Simulation summary

Compound, Case, Functional, Remark, TS energy vs. gas-phase reactant [eV]
reaction Ni(iPr-amd)2* → Ni(CH3CH(CH3)NC(CH2)NCH(CH3)CH3)(iPr-amd)* + H* on Ni/Si-terminated NiSi(111) precovered with 3.9 Cl per nm², "1.54 nm² cell, iPr-amd: N,N'-diisopropylacetamidinate", RPBE//rev-vdW-DF2, "the saddle has no imaginary mode on a rigid slab; the surface itself rearranges; the layer rearranges into a higher form than its reference, and a lower one may exist; the search may have missed a lower arrangement of the layer", 3.64